{"compound": "LaCuO3", "space_group": "Ama2", "method": "DFT-PBEsol", "compression modulus [GPa]": 125}
{"compound": "Tl2TeCl4I2", "space_group": "I4/m", "method": "PET-OMat-S (machine-learned potential)", "compression modulus [GPa]": 8}
{"compound": "Pd9AgBi2", "space_group": "P4/mmm", "system": "at 6 GPa", "method": "DFT-r2SCAN", "cell length a [Å]": 4.008, "lattice parameter c [Å]": 11.96, "mass density [g cm⁻³]": 12.82, "average distance from each atom to its closest neighbor [Å]": 2.792, "shortest bond length from Bi to its first coordination sphere [Å]": 2.788, "distance from bismuth to the furthest atom in its first coordination sphere [Å]": 2.915}
{"compound": "C4H5BrClN3", "space_group": "P-1", "method": "HSE06+D3", "distance from bromine to the furthest atom in its first coordination sphere [Å]": 1.869}
{"compound": "Sn2SSe3", "system": "2D form", "method": "rSCAN", "remark": "doubtful", "ionization potential (IP) [eV]": 6.55}
{"compound": "C4H12F4O2Se2Sn2", "space_group": "P-1", "method": "rVV10", "compression modulus [GPa]": 15}
{"compound": "C2N2Se3", "space_group": "Pnma", "method": "DD-RSH-CAM", "computed band gap [eV]": 3.95}
{"compound": "UCuAs2", "space_group": "P4/nmm", "system": "+0.5% biaxial strain in the (001) plane", "method": "DFT-r2SCAN", "remark": "doubtful: differences from other cells or methods may come from unequal k-meshes, smearings or other settings", "maximum local spin moment [Bohr magnetons]": 2.245}
{"compound": "anorpiment (As2S3)", "space_group": "P-1", "system": "at 1 GPa", "method": "PBEsol+D3(BJ)", "remark": "doubtful: it relaxed to a cell whose proportions differ from the given one's by over 8%", "conduction-band effective mass [mₑ]": 0.42}
{"compound": "In2CS", "space_group": "I-42d", "method": "TASK", "optical absorption threshold at 10 per micron [eV]": 3.062, "reflectance at 589 nm [%]": 22.66, "optical constant n at 589 nm": 2.801, "extinction coefficient at 589 nm": 0.197, "optical constant n at 193 nm": 2.273, "extinction coefficient at 193 nm": 2.091}
{"compound": "Rh6PdCu", "space_group": "C2/m", "system": "+0.75% biaxial strain in the (001) plane", "method": "DFT-r2SCAN", "electronic density of states near the Fermi level (within about 0.4 eV) [states/eV per atom]": 1.310, "total energy per atom referenced to zero strain [meV/atom]": 1.972, "average in-plane stress (σ_xx + σ_yy)/2 (tensile > 0) [GPa]": 3.003}
{"compound": "CuCrO4 (copper chromate)", "space_group": "Cmcm", "method": "HLE17", "net spin moment [μ_B/atom]": 0.17}